Hf$_{4}$N$_{4}$SO (Cmmm) | r²SCAN (remark: doubtful: the cell and its end members may not have kept one structure) | ΔE$_{mix}$ vs. I4/mmm Hf$_{2}$N$_{2}$O and I4/mmm Hf$_{2}$N$_{2}$S 69.61 meV atom⁻¹